formula; method; remark; log10 of the desorption rate constant in s⁻¹ (200 °C); log10 of the desorption rate constant in s⁻¹ (300 °C); log10 of the desorption rate constant in s⁻¹ (400 °C)
AlH(CH3)2* on Al/Ir-terminated IrAl(110); detailed balance with unit sticking on r²SCAN+rVV10//rev-vdW-DF2; "the same calculation in rev-vdW-DF2 missed its lab check on binding energies; a bond is so stretched that an adsorbate may be little more than its pieces"; -16.6; -10.8; -6.8
Mo(111) with adsorbed CH3OH; detailed balance with unit sticking on RPBE//rev-vdW-DF2; the same calculation in rev-vdW-DF2 missed its lab check on binding energies; 12.4; 12.9; 13.3